{"compound": "Cu3TaSe3S", "space_group": "R3m", "method": "HSE06", "remark": "doubtful: it includes the strain energy of another functional's geometry", "energy of mixing ΔE_mix (reference states: Cu3TaS4 and Cu3TaSe4, both in space group P-43m) [meV atom⁻¹]": -2.049}